Calculated properties

According to r2SCAN meta-GGA, O₆SrTeZr (P312) has a unit cell dimension a of 5.416 Å and a unit-cell edge length c of 5.275 Å.
At the r2SCAN meta-GGA level, InGa5PAs5 (Pm) shows a unit cell dimension a of 6.995 Å, a lattice parameter b of 4.035 Å and a unit-cell edge length c of 9.873 Å.
According to r2SCAN meta-GGA, Hf₂Pd₉Bi intermetallic (P4/mmm) has a unit cell dimension a of 4.010 Å and a unit-cell edge length c of 12.14 Å.
According to r2SCAN meta-GGA, a P-on-N substitution (site 1 of 2) in scandium hafnium niobium nitride (Sc₂Hf₃NbN₆) (C2/m) (site fraction 1/18) has a unit cell dimension a of 5.573 Å, a lattice parameter b of 9.646 Å, a unit-cell edge length c of 5.548 Å, a doped-site bond distance d_avg, averaged over the 6 nearest neighbours of 2.410 Å and a change in cell volume per atom of 3.123 %.
At the rev-vdW-DF2 level, a S-on-Se substitution (next to 2 Nb and 1 Rh) in NbRhSe₂Te₂ (Pm) (site fraction 1/8) shows a unit cell dimension a of 6.155 Å, a lattice parameter b of 3.642 Å, a unit-cell edge length c of 6.336 Å, a doped-site bond distance d_avg, averaged over the 3 nearest neighbours of 2.433 Å and a change in cell volume per atom of -0.504 %.
At the r2SCAN meta-GGA level, a Li-on-Cu substitution (next to 4 Al and 4 Cu) in D03 AlCu₃ (8.33% Li doping) shows a unit cell dimension a of 5.792 Å, a doped-site bond distance d_avg, averaged over the 8 nearest neighbours of 2.518 Å and a change in cell volume per atom of 0.538 %.
At the r2SCAN meta-GGA level, AsIn₃NP (Cm) shows a unit cell dimension a of 13.24 Å, a lattice parameter b of 4.008 Å and a unit-cell edge length c of 11.22 Å.
At the r2SCAN meta-GGA level, a Pb-on-Ag substitution (site 1 of 3) in strontium silver tin germanide (Sr₂Ag₄SnGe₃) (C222) (site fraction 1/12) shows a unit cell dimension a of 6.299 Å, a lattice parameter b of 6.341 Å, a unit-cell edge length c of 11.53 Å, a doped-site bond distance d_avg, averaged over the 4 nearest neighbours of 2.819 Å and a change in cell volume per atom of 2.034 %.